Crystal & Symmetry & Functional & Remark & Highest zone-center phonon frequency [cm⁻¹] \\
\hline
Fe$_{3}$In$_{3}$Mn$_{2}$ & Pmmm & MACE-MPA-0 (machine-learned potential) & without LO-TO splitting & 216 \\